First-principles data

Task: estimate the DFT-PBEsol result for tetragonal Ti5HfN6 in P4/mmm, No. 123.
Answer: formation energy from the elements -1.89 eV/atom

Task: estimate the revTPSS result for LaRuSn3 in I4mm.
Answer: formation energy from the elements -0.55 eV/atom

Task: estimate the RPA@r2SCAN result for orthorhombic OsOCl2 in Immm, No. 71.
Answer: formation energy from the elements -0.68 eV/atom

Q: What does r2SCAN+rVV10 give for monoclinic Pb2YSbO6 in C2/m, No. 12?
A: The formation energy from the elements is -2.13 eV/atom.

Task: estimate the DFT (r2SCAN) result for monoclinic GaAg3Ca2 in Cm, No. 8.
Answer: formation energy from the elements -0.35 eV/atom

Q: What does hybrid DFT (HSE06) give for tetragonal PdPt2Y in P4/mmm, No. 123?
A: The formation energy from the elements is -1.14 eV/atom.

Task: estimate the DFT (r2SCAN) result for tetragonal AlNaSe2 in I-42d, No. 122.
Answer: formation energy from the elements -1.23 eV/atom

Task: estimate the hybrid DFT (HSE06) result for Zr3WIn2C2 in P3m1.
Answer: formation energy from the elements -0.60 eV/atom